First-principles data

We ran LDA on ordered Ga0.5Al0.5P (R-3m) (under biaxial strain of +3% in the (0001) plane) and found that its E_strained − E_unstrained is 19.84 meV atom⁻¹ and its average in-plane normal stress (+ tensile, − compressive) is 5.012 GPa. When Ta4Al2CN (P-3m1) is calculated with LDA, the computed band gap Eg is 0.0 eV. We ran PBEsol on Si2Se3S (Fmm2) and found that its lowest ω_opt(Γ) (< 0 if imaginary) is -177.2 1/cm. We ran DD-r2SCANH+SOC on CsInS2 (C2/c) (on the lattice of CsGaS2) and found that its computed band gap Eg is 4.6 eV. When SeTe2Zn3 (Pmm2) is calculated with TPSSh, the computed smallest direct gap is 1.688 eV. We ran HSE06 on Cd2MgS2Te (P3m1) (pressure: 6 GPa) and found that its average volume per atom is 25 Å^3/atom. When ordered Ge0.25Si0.75 (P-4m2) (pressure: 6 GPa) is calculated with PET-MAD-S 1.6 (machine-learned potential), the average volume per atom is 20 Å^3/atom. When SnHgS2 (P3m1) is calculated with B3LYP, the computed smallest direct gap is 1.935 eV. We ran vdW-DF-cx+U on CuInMgS4Zn (I-4) (+4.5% shear deformation between [001] and [110]) and found that its computed band gap Eg is 1.5 eV. When InGaSSe2 (R3m) is calculated with HSE06+D3, the computed smallest direct gap is 1.531 eV. We ran MACE-MPA-0 (machine-learned potential) on V3Co2Ir (C2/m) and found that its aggregate shear-wave velocity VS is 2.779 km/s and its Debye temperature ΘD from the average sound velocity is 400.1 K. When CdSn3Sr2 (Cm) is calculated with r²SCAN, the computed band gap Eg is 0.0 eV. We ran r²SCAN on BaCdCu2P2 (P-3m1) (constrained to the BaMgCu2P2 lattice) and found that its computed band gap Eg is 0.0 eV. We ran PET-OMAD-S (machine-learned potential) on IrNiW2 (P4/mmm) and found that its polycrystalline shear modulus in the Voigt-Reuss-Hill approximation is 140.0 GPa, its Young's modulus E in the Hill approximation is 362.7 GPa, its C11 is 563.2 GPa, its C12 is 137.6 GPa, its C13 is 213.8 GPa and its C33 is 410.9 GPa. When HfNiSi (Pnma) is calculated with PET-OMAD-S (machine-learned potential), the polycrystalline shear modulus in the Voigt-Reuss-Hill approximation is 99.91 GPa, the Young's modulus E in the Hill approximation is 250.7 GPa, the Poisson's ratio (Voigt–Reuss–Hill average) is 0.255, the polycrystalline P-wave velocity is 5.434 km/s, the aggregate shear-wave velocity VS is 3.117 km/s and the Debye temperature ΘD from the average sound velocity is 424.9 K. When PtS6Se2Sn3 (P3m1) is calculated with r2SCAN+rVV10, the lowest ω_opt(Γ) (< 0 if imaginary) is 16.36 1/cm.